Simulation summary

| formula | symmetry | functional | colour parameter L* | CIELAB a* | color parameter b* | metric chroma C*_ab |
|---|---|---|---|---|---|---|
| hexagonal LuFe4B | #191 | r2SCAN meta-GGA | 80 | 1 | 4 | 4 |
| cubic Cr3Pt | #223 | r2SCAN meta-GGA | 77 | 1 | 0.00 | 1 |
| rhombohedral Pd3Zn4 | #166 | r2SCAN meta-GGA | 81 | 5 | 3 | 5 |
| orthorhombic Ti4Mo3Pd | #47 | r2SCAN meta-GGA | 80 | 1 | 3 | 3 |
| orthorhombic La2Pd2In | #71 | r2SCAN meta-GGA | 76 | 1 | 11 | 11 |
| orthorhombic Pd2InSn | #59 | r2SCAN meta-GGA | 82 | 2 | 3 | 3 |
| Ca2Rh6B | Fm-3m | r2SCAN meta-GGA | 84 | 3 | 1 | 3 |
| orthorhombic Ca3Pd3Ge | #63 | r2SCAN meta-GGA | 76 | 5 | 4 | 6 |
| tetragonal ZrIn2Al | #119 | r2SCAN meta-GGA | 80 | -3 | -4 | 5 |
| tetragonal Mg2Ga5 | #139 | r2SCAN meta-GGA | 87 | -3 | -1 | 3 |
| rhombohedral PtAuZn6 | #166 | r2SCAN meta-GGA | 85 | -1 | 4 | 4 |
| tetragonal Pd2ZnBi | #123 | r2SCAN meta-GGA | 83 | 3 | 3 | 4 |
| La2MgRh4Si3 | P-4m2 | r2SCAN meta-GGA | 75 | 0.00 | 0.00 | 1 |
| tetragonal Nb2Cu | #129 | r2SCAN meta-GGA | 81 | 3 | -1 | 3 |
| monoclinic BiAlSe2 | #15 | r2SCAN+rVV10 | 69 | -6 | 1 | 6 |
| LiPtIn2 | Fm-3m | r2SCAN meta-GGA | 73 | -6 | -5 | 8 |
| V2MoO6 | P42/mnm | r2SCAN+U | 47 | -3 | -11 | 11 |
| orthorhombic RhB | #62 | r2SCAN meta-GGA | 80 | 1 | 2 | 2 |
| La2GaGe3 | Fmmm | r2SCAN meta-GGA | 78 | 0.00 | 5 | 5 |
| rhombohedral Zr2PtZn16 | #160 | r2SCAN meta-GGA | 76 | 3 | 1 | 3 |
| orthorhombic Y2Sn5 | #59 | r2SCAN meta-GGA | 82 | 0.00 | 4 | 4 |
| tetragonal Y2Rh5B2Sb | #127 | r2SCAN meta-GGA | 74 | 0.00 | 0.00 | 0.00 |
| orthorhombic Ru5Al6 | #71 | r2SCAN meta-GGA | 78 | -2 | 11 | 11 |
| Co3Ir | Pmmm | r2SCAN meta-GGA | 83 | 1 | 3 | 3 |